Computed values

## borosilicate glass (Si30B8O72 model, Si:B = 15:4), one triplet O2 molecule, at one cell's bottleneck, in a ring of 8 Si, 2 B and 10 O atoms, centred 1.85 Å from the nearest atom of the undisturbed glass, closest contact O to O 2.44 Å
PBE0-D3(BJ) on r²SCAN+rVV10 geometries results
remark: not checked against measurements; the glass is a bond-switching model; the search can miss sites where the gas takes an electron or reacts
barrier to permeation (highest point of the easiest path through the glass, relative to the free gas): 0.94 eV
barrier to diffusion (highest point of the easiest path through the glass, relative to the lowest site): 1.16 eV

## La2Si2O7 with an amorphous structure, one H2 molecule, at one cell's bottleneck, in a ring of 2 La, 4 Si and 6 O atoms, centred 1.79 Å from the nearest atom of the undisturbed glass, closest contact H to O 2.05 Å
r²SCAN+rVV10 results
remark: not checked against measurements; a learned potential made the glass; bonds of the glass change
barrier to permeation (highest point of the easiest path through the glass, relative to the free gas): 0.72 eV
barrier to diffusion (highest point of the easiest path through the glass, relative to the lowest site): 0.82 eV
zero-point correction to the barrier to permeation: 0.13 eV

## amorphous Y2O3, one Ar atom
PBE0-D3(BJ) on r²SCAN+rVV10 geometries results
remark: not checked against measurements; a learned potential made the glass; in some cells a lower path may be missing, or the gas only turns or shifts at the saddle, or the barrier is only a lower bound for its path, or one of the path's saddles is unconfirmed, so the barrier may be too low, or what the saddle joins is unconfirmed, or the top is approximate, as no saddle converged
barrier to permeation (highest point of the easiest path through the glass, relative to the free gas, median over 5 cells): 3.80 eV
barrier to diffusion (highest point of the easiest path through the glass, relative to the lowest site, median over 5 cells): 2.86 eV

## amorphous GeSe2, one HCl molecule, at one cell's bottleneck, centred 2.19 Å from the nearest atom of the undisturbed glass, closest contact H to Se 2.04 Å
PBE0-D3(BJ) on r²SCAN+rVV10 geometries results
remark: not checked against measurements; a learned potential made the glass
barrier to permeation (highest point of the easiest path through the glass, relative to the free gas): 0.22 eV
barrier to diffusion (highest point of the easiest path through the glass, relative to the lowest site): 0.71 eV

## HfAl2O5 with an amorphous structure, one Ar atom
PBE0-D3(BJ) on r²SCAN+rVV10 geometries results
remark: not checked against measurements; a learned potential made the glass; in some cells the top is approximate, as no saddle converged, or one of the path's saddles is unconfirmed, so the barrier may be too low, or a lower path may be missing
barrier to permeation (highest point of the easiest path through the glass, relative to the free gas, median over 5 cells): 5.16 eV

## CaMgSi2O6 with an amorphous structure, one He atom, at one cell's bottleneck, in a ring of 3 Ca, 1 Mg, 2 Si and 6 O atoms, centred 1.56 Å from the nearest atom of the undisturbed glass, closest contact He to O 2.15 Å
r²SCAN on r²SCAN+rVV10 geometries results
remark: not checked against measurements; a learned potential made the glass; bonds of the glass change
barrier to permeation (highest point of the easiest path through the glass, relative to the free gas): 0.92 eV
barrier to diffusion (highest point of the easiest path through the glass, relative to the lowest site): 0.92 eV

## GeO2 with an amorphous structure, one H2O molecule
rev-vdW-DF2 on r²SCAN+rVV10 geometries results
remark: not checked against measurements; a learned potential made the glass; in some cells what the saddle joins is unconfirmed, or one of the path's saddles is unconfirmed, so the barrier may be too low, or a lower path may be missing, or the gas only turns or shifts at the saddle
barrier to permeation (highest point of the easiest path through the glass, relative to the free gas, median over 5 cells): 0.00 eV
barrier to diffusion (highest point of the easiest path through the glass, relative to the lowest site, median over 5 cells): 0.78 eV

## Nb2O5 with an amorphous structure, one H2O molecule, closest guest–host pair H···O at 1.69 Å, in one cell's bottleneck centred 1.93 Å from the nearest atom of the glass without the guest
r²SCAN+rVV10 results
remark: not checked against measurements; a learned potential made the glass; for the intact gas, which may also react with the glass
barrier to permeation (highest point of the easiest path through the glass, relative to the free gas): 0.08 eV
barrier to diffusion (highest point of the easiest path through the glass, relative to the lowest site): 1.40 eV
zero-point correction to the barrier to permeation: 0.11 eV

## Ta3N5 with an amorphous structure, one He atom, at one cell's bottleneck, in a ring of 4 Ta and 4 N atoms, centred 1.82 Å from the nearest atom of the undisturbed glass, closest contact He to N 2.04 Å
PBE0-D3(BJ) on r²SCAN+rVV10 geometries results
remark: not checked against measurements; a learned potential made the glass
barrier to permeation (highest point of the easiest path through the glass, relative to the free gas): 1.71 eV
barrier to diffusion (highest point of the easiest path through the glass, relative to the lowest site): 1.52 eV

## LaAlO3 with an amorphous structure, one Kr atom, at one cell's bottleneck, in a ring of 1 Al, 4 La and 5 O atoms, centred 1.32 Å from the nearest atom of the undisturbed glass, closest contact Kr to O 2.73 Å
PBE0-D3(BJ) on r²SCAN+rVV10 geometries results
remark: not checked against measurements; a learned potential made the glass; bonds of the glass change; a lower path may be missing
barrier to permeation (highest point of the easiest path through the glass, relative to the free gas): 4.83 eV